Crystal  System  Functional  Remark  ΔEa,app (covered − clean), with gas-phase reference states [eV]
reaction Ru(dmpd)2* → Ru(CH3C(CH)CHC(CH2)CH3)(dmpd)* + H* on Ru(10-15) precovered with 5.9 O per nm²  1.69 nm² cell, dmpd: 2,4-dimethylpentadienyl  optB88-vdW//rev-vdW-DF2  the same calculation in rev-vdW-DF2 missed its lab check on clean surfaces' barriers; the layer rearranges into a higher form than its reference, and a lower one may exist; the search may have missed a lower arrangement of the layer; it binds differently on the clean surface  2.20
surface reaction N2H4(ads) → 2 NH2(ads) on Ir(211) with 1.6 preadsorbed Cp ligands per nm²  surface cell area 1.82 nm²  optB88-vdW//rev-vdW-DF2  the same calculation in rev-vdW-DF2 missed its lab check on clean surfaces' barriers; the clean surface's cell may differ in width  0.45
reaction Rh(C2H4)2(Cp)* → Rh(cyclo[CCHCHCHCH])(C2H4)2* + H* on Rh(211) precovered with 7.3 CO per nm²  surface cell area 1.78 nm²  r²SCAN+rVV10//rev-vdW-DF2  the same calculation in rev-vdW-DF2 missed its lab check on clean surfaces' barriers; the clean surface was searched harder than the layer; the slab's lower magnetic state isn't used; the clean surface's value is doubtful  1.31
CH3CH(CH3)OH* dissociation to CH3CH(CH3)O* + H* on Br/Mo(110) with 5.3 Br atoms/nm²  surface cell area 1.12 nm²  RPBE//rev-vdW-DF2  -  0.57